r2SCAN+rVV10 gives Ba₂PdH₄ (101) (I4/mmm) (remark: perhaps lowered by a distortion) a surface energy of 0.67 J/m2.
r2SCAN+U, scaled to measurement predicts that Cs₂MgCl₄ (Pnma) has an energy of Mn²⁺'s emission from r2SCAN+U of 2.26 eV.
r2SCAN gives MgZrS₂ (101̄4) (P6₃/mmc) a surface energy of 1.18 J/m2.
r2SCAN gives LaIr₂InN (Cmcm) an energy of formation of -0.50 eV/atom.
r2SCAN+rVV10 predicts that Cs3TlW2S8 (Pc) has an energy of formation of -1.06 eV/atom.
r2SCAN+rVV10 gives PbO (Pmc2₁) an energy of formation of -1.25 eV/atom. When PbO (phase not stated) is measured, the formation enthalpy is -217.32 kJ/mol (298.15 K).
r2SCAN+rVV10 gives Ga(NH3)(NH2)F2 (Aem2) a volume of 7.6 Å³/atom.
r2SCAN predicts that NaCa₃La₃Cd₆As₆Se₅ (0001) (P3m1) has a surface energy of 0.46 J/m2.
DD-r2SCANH gives MgSc₄Al₆O₁₆ (P2/c) a calculated band gap of 7.56 eV.
r2SCAN gives NbCuSi (P4/nmm) a mean linear thermal expansion at 300 K in the full quasi-harmonic approximation by r2SCAN of 8.5 10⁻⁶/K, a share of the positive part of the expansion at 300 K that modes with a negative Grüneisen parameter cancel, by r2SCAN of 0.00 %, a lowest thermal expansion in any direction at 300 K by r2SCAN of 7.4 10⁻⁶/K and a highest thermal expansion in any direction at 300 K by r2SCAN of 9.7 10⁻⁶/K.
r2SCAN gives CaRh₂B₂ (111) (Fddd) a work function of 3.30 eV.
r2SCAN predicts that LaTa₅O₁₄ (Pmma) has a bulk modulus of 221 GPa.
HSE06 gives SrCa2(OH)F5 (R-3m) a calculated band gap of 6.44 eV.
r2SCAN+rVV10 gives Cd₅Te₄S (R3m) a net moment of 0.00 μB/atom.
r2SCAN+rVV10 gives Tl₂ThF₆ (P6̄2m) an energy of formation of -3.38 eV/atom.
r2SCAN predicts that Zr9Ta3Pd32Al14 (Cmm2) has a density of 9.27 g/cm³, an energy above competing phases of 44 meV/atom, a cohesive energy of 5.22 eV/atom and a states at Fermi level of 0.42 per eV per atom.